Computed values

1. reaction CO* → C* + O* on Sc/Si-terminated ScSi(010) (axes c < a < b): optB88-vdW//rev-vdW-DF2 (remark: the same calculation in rev-vdW-DF2 missed its lab check; the program warned about an electronic state) activation energy from the adsorbed reactant 0.56 eV, energy of the activated complex relative to the reactant in the gas phase -1.13 eV
2. the reaction CCHCHCO* → CHCHC* + CO* on Ru(10-11): optB88-vdW//rev-vdW-DF2 (remark: the same calculation in rev-vdW-DF2 missed its lab check) activation energy from the adsorbed reactant 0.84 eV
3. the reaction CH3CH2CH2CH2* → CH3CH2CH2CH* + H* on Ni/Si-terminated NiSi(111): r2SCAN+rVV10//rev-vdW-DF2 (remark: the same calculation in rev-vdW-DF2 missed its lab check; the barrier may be too low, as DFT didn't follow the whole path) activation energy from the adsorbed reactant 1.39 eV
4. the reaction CH3CHCH2* → CH2CHCH2* + H* on Co/Si-terminated CoSi(100) precovered with 15.4 Si per nm², 1.17 nm² cell: RPBE//rev-vdW-DF2 (remark: the surface itself rearranges; the barrier may be too high, as the path starts above the reactants' lowest state; the layer rearranges into a higher form than its reference, and a lower one may exist) activation energy from the adsorbed reactant 1.57 eV
5. CH3NH2* → CH3* + NH2* on Si-terminated PtSi(011) (lattice parameters b < a < c): optB88-vdW//rev-vdW-DF2 (remark: the same calculation in rev-vdW-DF2 missed its lab check) activation energy from the adsorbed reactant 1.64 eV, energy of the activated complex relative to the reactant in the gas phase 0.14 eV
6. bond scission of adsorbed Al(CH3)2F that gives Al(CH3)2* and F* on rhodium (111): r2SCAN+rVV10//rev-vdW-DF2 (remark: the same calculation in rev-vdW-DF2 missed its lab check; the slab's lower magnetic state isn't used) activation energy from the adsorbed reactant 1.52 eV, energy of the activated complex relative to the reactant in the gas phase -0.90 eV
7. the reaction MoO2F2* → MoOF2* + O* on Mo(321): r2SCAN+rVV10//rev-vdW-DF2 (remark: the same calculation in rev-vdW-DF2 missed its lab check; it probably has a faster way to split) activation energy from the adsorbed reactant 0.42 eV, energy of the activated complex relative to the reactant in the gas phase -5.45 eV
8. cyclo[C(CH2CH3)(SiH3)CHCHCHCH](ad) → C2H5C5H4(ad) + SiH3(ad) step on the Si termination of IrSi(011) (unit cell with b < a < c): r2SCAN+rVV10//rev-vdW-DF2 (remark: the same calculation in rev-vdW-DF2 missed its lab check; a much lower path may exist; it probably has a faster way to split; further bonds break past the saddle) activation energy from the adsorbed reactant 1.57 eV, energy of the activated complex relative to the reactant in the gas phase -0.54 eV
9. reaction H2* → 2 H* on Al/Sc-terminated Al3Sc(111) precovered with 10.3 H per nm², 1.16 nm² cell: r2SCAN+rVV10//rev-vdW-DF2 (remark: the same calculation in rev-vdW-DF2 missed its lab check on clean surfaces' barriers) activation energy from the adsorbed reactant 0.77 eV, Ea,rev (from separately adsorbed products) 0.84 eV, energy of the activated complex relative to the reactant in the gas phase 0.65 eV, change in transition-state energy from the clean surface, with both energies relative to the gas 0.51 eV
10. reaction Ru(C6H6)* → Ru* + C6H6* on Al-terminated RuAl(100): r2SCAN+rVV10//rev-vdW-DF2 (remark: the same calculation in rev-vdW-DF2 missed its lab check; only an estimate, as no saddle converged) activation energy from the adsorbed reactant 2.41 eV
11. surface reaction Al(N(CH3)2)3I(ads) → Al(N(CH3)2)2I(ads) + N(CH3)2(ads) on aluminum-terminated Al3Ta(110): rev-vdW-DF2 (remark: this method missed its lab check; the barrier may be too low, as DFT didn't follow the whole path) activation energy from the adsorbed reactant 0.26 eV
12. decomposition of adsorbed SiH(CH3)2 to adsorbed SiHCH3 and adsorbed CH3 on the Cu(111) surface: RPBE//rev-vdW-DF2 activation energy from the adsorbed reactant 1.44 eV
13. CH2C(CH2)NH2(ads) → CH2C(CH2)NH(ads) + H(ads) on Al-terminated θ-phase CuAl2(001): RPBE//rev-vdW-DF2 activation energy from the adsorbed reactant 1.21 eV
14. dissociation of Ta(NH)Br* into Ta(NH)* and Br* on N-terminated ε-TaN(10-11): RPBE//rev-vdW-DF2 activation energy from the adsorbed reactant 0.73 eV
15. the reaction CH3Cl* → CH3* + Cl* on Al-terminated Al3Ti(110): rev-vdW-DF2 (remark: this method missed its lab check) activation energy from the adsorbed reactant 0.72 eV, energy of the activated complex relative to the reactant in the gas phase 0.40 eV
16. CH2NH2(ads) → CHNH2(ads) + H(ads) on Si-terminated tetragonal WSi2(112): optB88-vdW//rev-vdW-DF2 (remark: the same calculation in rev-vdW-DF2 missed its lab check; the barrier may be too low, as DFT didn't follow the whole path) activation energy from the adsorbed reactant 1.22 eV
17. surface reaction cyclo[CH(O)CHCHCHCH](a) → CHCHCHCHCHO(a) on the Ir(111) facet: r2SCAN+rVV10//rev-vdW-DF2 (remark: the same calculation in rev-vdW-DF2 missed its lab check) activation energy from the adsorbed reactant 0.79 eV
18. BBB* ⟶ B2* + B* dissociation on the mixed Ru/Si-terminated (110) facet of RuSi (CsCl type): r2SCAN+rVV10//rev-vdW-DF2 (remark: the same calculation in rev-vdW-DF2 missed its lab check; the surface itself rearranges; the saddle has no imaginary mode on a rigid slab) activation energy from the adsorbed reactant 1.44 eV
19. reaction Ta((CH3)3CN)(CH3NCH2)(N(CH3)2)2* → Ta((CH3)3CN)(N(CH3)2)2* + CH3NCH2* on Si-terminated TaSi2(10-12): rev-vdW-DF2 (remark: this method missed its lab check) activation energy from the adsorbed reactant 0.78 eV
20. reaction Me-amd* → CH3NC(CH2)NCH3* + H* on Si-terminated CoSi2(111), Me-amd: N,N'-dimethylacetamidinate: optB88-vdW//rev-vdW-DF2 (remark: the same calculation in rev-vdW-DF2 missed its lab check) activation energy from the adsorbed reactant 0.95 eV
21. reaction SiH* → H* + Si* on Mo/Si-terminated tetragonal MoSi2(110): optB88-vdW//rev-vdW-DF2 (remark: the same calculation in rev-vdW-DF2 missed its lab check) activation energy from the adsorbed reactant 0.20 eV
22. H loss from CNH2* to give CNH* and H* on Si-terminated C49-TiSi2(021) (a axis shortest, b axis longest): optB88-vdW//rev-vdW-DF2 (remark: the same calculation in rev-vdW-DF2 missed its lab check) activation energy from the adsorbed reactant 1.04 eV
23. the reaction Ti(N(CH3)2)2(HCl)(NH2)* → Ti(N(CH3)2)2(NH2)* + HCl* on N/Ti-terminated TiN(100): RPBE//rev-vdW-DF2 (remark: only an estimate, as no saddle converged; a reactant or product has no intact minimum; further bonds break past the saddle; the top lies below the separated reactants or products) activation energy from the adsorbed reactant -0.03 eV
24. the reaction CH2NH* → CH2* + NH* on Pt(111): rev-vdW-DF2 (remark: this method missed its lab check) activation energy from the adsorbed reactant 1.79 eV, energy of the activated complex relative to the reactant in the gas phase 0.23 eV
25. AlHF2(a) → AlF2(a) + H(a) on NiAl(110)-Al/Ni: optB88-vdW//rev-vdW-DF2 (remark: the same calculation in rev-vdW-DF2 missed its lab check) activation energy from the adsorbed reactant 0.07 eV, energy of the activated complex relative to the reactant in the gas phase -1.78 eV
26. elementary step *HF → *F + *H on the Si-terminated (110) surface of Mo5Si3: r2SCAN+rVV10//rev-vdW-DF2 (remark: the same calculation in rev-vdW-DF2 missed its lab check) activation energy from the adsorbed reactant 0.33 eV, energy of the activated complex relative to the reactant in the gas phase 0.11 eV
27. decomposition of adsorbed CH3N(CH)CH to adsorbed CH3NCH and adsorbed CH on the Ni(111) surface: rev-vdW-DF2 (remark: this method missed its lab check) activation energy from the adsorbed reactant 0.61 eV
28. the reaction Mo(NH)Br* → MoBr* + NH* on Mo/N-terminated β-Mo2N(001): r2SCAN+rVV10//rev-vdW-DF2 (remark: the same calculation in rev-vdW-DF2 missed its lab check; the surface itself rearranges; a much lower path may exist) activation energy from the adsorbed reactant 1.30 eV
29. dissociation of adsorbed SiHF into SiH* and F* on Si-terminated Mo3Si(110): rev-vdW-DF2 (remark: this method missed its lab check) activation energy from the adsorbed reactant 0.69 eV
30. elementary step *BO → *B + *O on the Si-terminated (111) surface of NiSi2: optB88-vdW//rev-vdW-DF2 (remark: the same calculation in rev-vdW-DF2 missed its lab check) activation energy from the adsorbed reactant 2.16 eV
31. reaction Rh(Me-amd)* → Rh* + Me-amd* on Si-terminated MnP-type RhSi(011) (axes b < a < c), Me-amd: N,N'-dimethylacetamidinate: RPBE//rev-vdW-DF2 activation energy from the adsorbed reactant 0.81 eV
32. the reaction Al(CH3CH(CH3)O)Cl2* → AlCl2* + CH3CH(CH3)O* on Al-terminated γ-TiAl(110): r2SCAN+rVV10//rev-vdW-DF2 (remark: the same calculation in rev-vdW-DF2 missed its lab check; the slab's lower magnetic state isn't used) activation energy from the adsorbed reactant 0.97 eV, energy of the activated complex relative to the reactant in the gas phase -1.83 eV